Computed values

## reaction Ru(EtCp)(dmpd)* → Ru(dmpd)* + (EtCp)* on Ru(0001) precovered with 0.6 dmpd per nm², 1.59 nm² cell, dmpd: 2,4-dimethylpentadienyl
harmonic transition-state theory on RPBE//rev-vdW-DF2 results
remark: any barrier to entering the layer is left out; DFT didn't follow the whole path; the saddle is mainly another motion than the bond's breaking; may be too fast, as any rise to the separated fragments isn't counted
log10(reaction probability per collision from the gas) at 300 °C, site blocking by the layer ignored: -25.0

## decomposition of NH3* to NH2* + H* over Mo(110) in the presence of coadsorbed cyclopentadienyl (Cp) at 2.3 nm⁻², 1.75 nm² cell
harmonic transition-state theory on r²SCAN+rVV10//rev-vdW-DF2 results
remark: the same calculation in rev-vdW-DF2 missed its lab check on clean surfaces' barriers; any barrier to entering the layer is left out
log10(reaction probability per collision from the gas) at 300 °C, site blocking by the layer ignored: -0.4